Simulation summary

Crystal	System	Functional	Remark	Result
vacuum-separated ZrO2 (110) slab containing 5 cation planes and constructed from the cubic structure (space group Fm-3m)	clean surface, symmetry-constrained	r2SCAN+rVV10	the same calculation in HSE06 missed its lab check; keeps its phase only while its symmetry is held; the k-mesh can miss a band edge	mean bulk-based ionization potential (IP) of the top and bottom surfaces 5.62 eV
freestanding (112)-oriented tetragonal HfO2 (P42/nmc) thin film with a thickness of 8 cation layers	indexed in a 3.6 × 3.6 × 5.2 Å basis, double-sided replacement of oxygen with NH, 3 per side per 36 Å² cell	r2SCAN+rVV10	not checked against measurements; sensitive to the arrangement of H; the k-mesh can miss a band edge	energy from the valence band maximum to the vacuum level (average of both surfaces) 4.62 eV; E_vac − E_CBM averaged over both faces 1.00 eV; computed energy band gap (counting any surface states) 3.61 eV
unsupported (111) nanosheet comprising 5 cationic layers of orthorhombic Pca21-Hf0.5Zr0.5O2	P_s along c, interleaved Hf and Zr atomic layers, H⁺(ads) on the negative surface and OH⁻(ads) on the positive, 1 each per 45 Å² cell	r2SCAN+rVV10	the same calculation in HSE06 missed its lab check; sensitive to the arrangement of H; the k-mesh can miss a band edge	ionization energy from the bulk VBM at the positive polar surface 6.97 eV; ionization energy (IE) from the bulk VBM at the face with negative polarization charge 6.42 eV
I41/amd TiO2 (anatase) as a freestanding (112) slab 3 cation layers thick	unpassivated	one-shot HSE06 on r2SCAN+rVV10 orbitals and geometries	not checked against measurements; the k-mesh can miss a band edge	energy from the valence band maximum to the vacuum level (average of both surfaces) 8.97 eV